Simulation summary

formula; method; remark; result
interface of GaP with GaAs0.125P0.875, strained to GaAs0.125P0.875 (001); HSE06 with spin–orbit coupling; -; "electron barrier from the first layer into the second 0.0677 eV; hole barrier from the first layer into the second -0.0709 eV; theoretical first layer's gap 2.15 eV; theoretical second layer's gap 2.15 eV"
interface of β-In0.25Ga1.75O3 with β-Ga2O3, strained to β-In0.25Ga1.75O3 (−201); a dielectric-dependent hybrid with spin–orbit coupling; -; "electron barrier from the first layer into the second -0.0110 eV; theoretical first layer's gap 4.76 eV; theoretical second layer's gap 4.80 eV"
interface of Ge with AlAs0.1875P0.5625Sb0.25, strained to GaAs (110); HSE06 with spin–orbit coupling; this method failed a lab check: barrier for electrons; electron barrier from the first layer into the second -0.180 eV
interface of Al0.125Ga0.875As with GaAs0.5P0.5, strained to GaAs (001); HSE06 with spin–orbit coupling; -; "electron barrier from the first layer into the second 0.221 eV; hole barrier from the first layer into the second 0.0741 eV; theoretical first layer's gap 1.44 eV; theoretical second layer's gap 1.73 eV"
interface of β-Ga2O3 with β-AlIn0.25Ga0.75O3, strained to β-Ga2O3 (001); a dielectric-dependent hybrid with spin–orbit coupling; -; "electron barrier from the first layer into the second 0.528 eV; theoretical first layer's gap 5.04 eV; theoretical second layer's gap 5.71 eV"
interface of Al0.9375Ga0.0625As0.1875P0.8125 with Al0.5Ga0.5P, strained to GaP (001); HSE06 with spin–orbit coupling; -; "electron barrier from the first layer into the second 0.274 eV; hole barrier from the first layer into the second -0.0879 eV; theoretical first layer's gap 2.03 eV; theoretical second layer's gap 2.21 eV"
interface of Ge with Si0.28125Ge0.59375Sn0.125, strained to Si0.28125Ge0.59375Sn0.125 (001); HSE06 with spin–orbit coupling; -; "electron barrier from the first layer into the second 0.0446 eV; hole barrier from the first layer into the second 0.122 eV; theoretical first layer's gap 0.621 eV; theoretical second layer's gap 0.788 eV"
interface of MgS0.125Te0.875 with MgTe, strained to MgS0.125Te0.875 (001); HSE06 with spin–orbit coupling; -; "electron barrier from the first layer into the second 0.251 eV; hole barrier from the first layer into the second -0.0347 eV; theoretical first layer's gap 2.80 eV; theoretical second layer's gap 3.02 eV"
interface of In0.125Al0.1875Ga0.6875As with In0.25Ga0.75As, strained to GaAs (001); HSE06 with spin–orbit coupling; -; "electron barrier from the first layer into the second -0.280 eV; hole barrier from the first layer into the second -0.154 eV; theoretical first layer's gap 1.38 eV; theoretical second layer's gap 0.950 eV"
interface of Sr0.5Pb0.5Sn0.5Ti0.5O3 with Ba0.5Sr0.5TiO3, strained to K0.5Ag0.5NbO3 (001); a dielectric-dependent hybrid with spin–orbit coupling; this method failed a lab check: barrier for electrons; electron barrier from the first layer into the second -1.02 eV
interface of CdS0.625Se0.375 with InP, strained to InP (110); HSE06 with spin–orbit coupling; this method failed a lab check: barrier for electrons; electron barrier from the first layer into the second 0.228 eV
Si0.71875Ge0.28125/Ge on Ge(001); HSE06 with spin–orbit coupling; -; "electron barrier from the first layer into the second 0.546 eV; hole barrier from the first layer into the second -0.386 eV; theoretical first layer's gap 0.556 eV; theoretical second layer's gap 0.716 eV"
interface of GaAs0.25Sb0.75 with GaAs0.0625Sb0.9375, strained to GaAs0.0625Sb0.9375 (001); HSE06 with spin–orbit coupling; -; "electron barrier from the first layer into the second 0.198 eV; hole barrier from the first layer into the second -0.0272 eV; theoretical first layer's gap 0.390 eV; theoretical second layer's gap 0.561 eV"
interface of GaAs0.875P0.125 with In0.125Al0.75Ga0.125P0.8125Sb0.1875, strained to GaAs0.5P0.5 (001); HSE06 with spin–orbit coupling; -; "electron barrier from the first layer into the second -0.352 eV; hole barrier from the first layer into the second 0.364 eV; theoretical first layer's gap 1.54 eV; theoretical second layer's gap 1.55 eV"
Si0.84375Ge0.15625/Si0.6875Ge0.3125 on Si(001); HSE06 with spin–orbit coupling; -; "electron barrier from the first layer into the second 0.0577 eV; hole barrier from the first layer into the second -0.163 eV; theoretical first layer's gap 1.00 eV; theoretical second layer's gap 0.896 eV"
interface of β-In0.5Ga1.5O3 with β-Al1.25In0.5Ga0.25O3, strained to β-Al0.25In0.25Ga1.5O3 (001); a dielectric-dependent hybrid with spin–orbit coupling; -; "electron barrier from the first layer into the second 0.720 eV; theoretical first layer's gap 4.58 eV; theoretical second layer's gap 5.55 eV"
interface of Zn0.5Mg0.5S0.625Se0.375 with Zn0.875Mg0.125Se, strained to GaAs (001); HSE06 with spin–orbit coupling; -; "electron barrier from the first layer into the second -0.239 eV; hole barrier from the first layer into the second -0.672 eV; theoretical first layer's gap 3.33 eV; theoretical second layer's gap 2.42 eV"
interface of Zn0.25Cd0.75Se with Cd0.125Mg0.875Te, strained to Cd0.125Mg0.875Se0.5Te0.5 (001); HSE06 with spin–orbit coupling; -; "electron barrier from the first layer into the second 1.48 eV; hole barrier from the first layer into the second -0.139 eV; theoretical first layer's gap 1.36 eV; theoretical second layer's gap 2.70 eV"
interface of SrSnO3 with KTaO3, strained to BaTiO3 (001); a dielectric-dependent hybrid with spin–orbit coupling; this method failed a lab check: barrier for electrons; electron barrier from the first layer into the second -0.310 eV
interface of In0.75Al0.25As0.3125P0.125Sb0.5625 with Cd0.3125Mg0.6875Te, strained to MgSe0.1875Te0.8125 (110); HSE06 with spin–orbit coupling; this method failed a lab check: barrier for electrons; electron barrier from the first layer into the second 1.20 eV
interface of AlAs with Al0.25Ga0.75As0.875P0.125, strained to GaAs (001); HSE06 with spin–orbit coupling; -; "electron barrier from the first layer into the second 0.143 eV; hole barrier from the first layer into the second -0.398 eV; theoretical first layer's gap 1.97 eV; theoretical second layer's gap 1.72 eV"
interface of InP0.0625Sb0.9375 with Cd0.5625Mg0.4375Te, strained to MgTe (110); HSE06 with spin–orbit coupling; this method failed a lab check: barrier for electrons; electron barrier from the first layer into the second 0.862 eV